* AsKO3 (P-1, triclinic): r²SCAN density 3.06 g/cm³, formation energy with respect to competing phases -20 meV/atom, atomisation energy per atom 4.12 eV per atom
* Al3Co3Si4 (Im-3m, cubic): r²SCAN density 4.73 g/cm³, formation energy with respect to competing phases 41 meV/atom, atomisation energy per atom 4.71 eV per atom, electronic DOS g(E_F) 0.27 per eV per atom
* LiNbO3-type O3SnZn (R3c, rhombohedral): r²SCAN density 6.84 g/cm³, formation energy with respect to competing phases 32 meV/atom, atomisation energy per atom 4.36 eV per atom
* Cu3O8P2 (P-1, triclinic): r²SCAN density 4.44 g/cm³, formation energy with respect to competing phases -13 meV/atom, atomisation energy per atom 4.84 eV per atom